hexagonal Hf4GeC2Bi (No. 187) was studied in PBEsol, where its C33 equals 243.8 GPa, its C44 equals 93.81 GPa, its VRH Poisson's ratio equals 0.262, its longitudinal wave velocity of the polycrystalline aggregate equals 4.494 km/s, its S-wave velocity of the polycrystalline material equals 2.553 km/s and its elastic-constant Debye temperature TD equals 331.1 K.
Within r2SCAN, a neutral missing O atom (Va_O) (site 3 of 3) in orthorhombic Rb2LiVO4 (No. 36) (32-atom host supercell) is found to have an avg. 1NN radial relaxation around the defect (+ outward, − inward) of 0.017 Å and a largest displacement of a host atom of 0.257 Å.